| formula | symmetry | case | theory | remark | result |
|---|---|---|---|---|---|
| B1 cadmium selenide(110) surface | - | 12.0 Å film | PET-OMAD-S (machine-learned potential) | - | surface energy 0.57 J/m² |
| SnSiS3 | R3c | - | SCAN | doubtful: it includes the strain energy of another functional's geometry | energy of formation -0.44 eV per atom |
| titanium disilicide | - | slab model of the (001) surface, about 11 Å thick, with V for the outermost Ti | PBEsol | - | work function 4.14 eV |
| GeSi2C2Sn | I-4m2 | Ga_Ge, 1 in 5 | r2SCAN | - | lattice constant a 3.465 Å; lattice constant c 15.39 Å; mean distance from the doped site to its 4 nearest neighbours 2.302 Å; change in volume per atom -0.257 % |
| HgTiN2 (mercury titanium nitride) | P3m1 | - | AM05 | - | volume 14.1 Å³ per atom |
| MgSn2SSe2 | P-3m1 | neutral v_Mg, 24-atom cell, from the pure elements | r2SCAN | - | defect formation energy 2.21 eV |
| LaRu2Si2 | I4/mmm | (100) surface, 8.4 Å film | PBE | - | work function 4.25 eV |
| Co2Si-type dinickel germanide(010) surface | - | 5.7 Å film | PBEsol | - | surface energy 1.85 J/m² |